Formula & System & Method & Remark & Core-level Ga 2p3/2 binding energy (from the vacuum level of the adsorbate-free surface, calibrated to one measured line) [eV] \\
\hline
hydroxylated β-Ga2O3(010), with 5.8 terminal OH and 5.8 bridging OH per nm² & surface Ga atom (bonded to 4 O, and to N of the adsorbate; 1.9 Å below the adsorbate-free surface's top heavy atom) beside the adsorbed product of the step OH* + NH3 → NH2* + H2O, coverage 0.73 per nm² & PBEsol ΔSCF on r²SCAN+rVV10 geometries & its lab check passed, but had no case like this; its calibration, in a metal, may not carry over; the product may have lower forms & 1122.28 \\